DFT results

DFT-HSE06 predicts that indium-site antimony in Al3InP4 (P-43m) (alloy with an ordered atomic arrangement) has a nearest-neighbour Sb–P distance, charge state -1 of 2.57 angstrom and a Δr(Sb) from the lattice site, q = -1 of 0.87 angstrom.